According to r2SCAN+rVV10, Ni₂TeS [Pc] (nonmagnetic calculation) has a formation energy of -0.2 eV atom⁻¹.
At the r2SCAN+rVV10 level, RuPoBr6 [P1] shows a formation energy of -0.4 eV atom⁻¹.
At the r2SCAN+D4 level, Bi₂ZnTiO₆ (bismuth zinc titanate) [Cm] shows a formation energy of -2.0 eV atom⁻¹.
According to r2SCANh, β-gallium(III) selenide has a formation energy of -0.7 eV atom⁻¹. In experiments on Ga2Se3 (phase not stated), the formation enthalpy is -406 kJ/mol.